Computed values

We ran LDA on LiTlO [R-3m, rhombohedral] and found that its Hill-averaged shear modulus GH is 25.46 GPa, its Young's modulus E in the Hill approximation is 64.28 GPa, its stiffness matrix element C11 is 97.33 GPa, its stiffness matrix element C12 is 36.31 GPa and its stiffness matrix element C13 is 22.42 GPa.
We ran r²SCAN on ZnIn4N4S [R3m, rhombohedral] and found that its lowest optical-branch frequency at the BZ center (negative for an imaginary mode) is 43.36 1/cm.
When ordered Cd0.2Zn0.8S0.6Te0.4 [R3m, rhombohedral] (at 1 GPa) is calculated with MACE-MPA-0 (machine-learned potential), the lowest optical-branch frequency at the BZ center (negative for an imaginary mode) is 25.11 1/cm.
We ran HSE on ScTiB4 [Immm, orthorhombic] and found that its E_f is -1.02 eV atom⁻¹.
When GaAlB3N5 [R3m, rhombohedral] (at 20 GPa) is calculated with GGA-PBEsol, the average volume per atom is 7.3 Å³ per atom.
When Sc3C2 [R-3m] is calculated with SevenNet-0 (machine-learned potential), the E_f is -0.60 eV atom⁻¹.
We ran r²SCAN on ordered Sc0.5Al0.5N [R-3m, rhombohedral] (at 12 GPa) and found that its calculated minimum vertical band gap is 2.974 eV.
We ran HSE on zinc-blende Si0.5Ge0.5 [F-43m, cubic] (at 4.5 GPa) and found that its calculated band gap Eg is 1.06 eV. Experimentally, Si0.5Ge0.5 (alloy, amorphous) has an optical gap of 1.43 eV (film, hydrogenated a-Si,Ge:H, about 50 at.% Ge, magnetron sputtered, Tauc plot).
When Hf2TiC2 [R-3m, rhombohedral] is calculated with r2SCAN-L, the density of states within about 0.2 eV of the Fermi energy is 0.479 states/eV per atom.
We ran SevenNet-l3i5 (machine-learned potential) on Zn2GeTe4 [I-4, tetragonal] and found that its stiffness matrix element C44 is 22.96 GPa, its Poisson's ratio from the Hill-averaged bulk and shear moduli is 0.279, its longitudinal sound velocity vl (polycrystalline) is 3.217 km s⁻¹, its shear sound speed (polycrystalline) is 1.781 km s⁻¹ and its Debye temperature ΘD from the average sound velocity is 188.0 K.
We ran PET-MAD-S 1.6+D3(BJ) (machine-learned potential) on ordered Cd0.5Hg0.5Se0.5Te0.5 [I2_12_12_1, orthorhombic] (remark: without LO-TO splitting) and found that its maximum zone-center phonon frequency (no LO-TO splitting) is 176 1/cm.
We ran PET-MAD-S 1.6 (machine-learned potential) on AgBO2 (silver metaborate) [I-42d, tetragonal] and found that its stiffness matrix element C44 is 94.22 GPa, its Poisson's ratio from the Hill-averaged bulk and shear moduli is 0.312, its longitudinal sound velocity vl (polycrystalline) is 6.806 km s⁻¹, its shear sound speed (polycrystalline) is 3.554 km s⁻¹ and its Debye temperature ΘD from the average sound velocity is 564.4 K.
We ran TPSS on NbMoRhAl5 [Pmm2, orthorhombic] (remark: doubtful: it includes the strain energy of another functional's geometry) and found that its E_f is -0.41 eV atom⁻¹.
When Pd2Ag2Al [I4/mmm] (+1.5% shear strain between [100] and [001]) is calculated with EAM (force field) (remark: doubtful: it relaxed to a cell whose proportions differ from the given one's by over 8%; without LO-TO splitting), the maximum zone-center phonon frequency (no LO-TO splitting) is 284 1/cm.
When TaV2C2 [Immm] is calculated with HSE, the lowest optical-branch frequency at the BZ center (negative for an imaginary mode) is 144.1 1/cm.
We ran r²SCAN on WRu [R3, rhombohedral] and found that its density of states within about 0.2 eV of the Fermi energy is 0.862 states/eV per atom.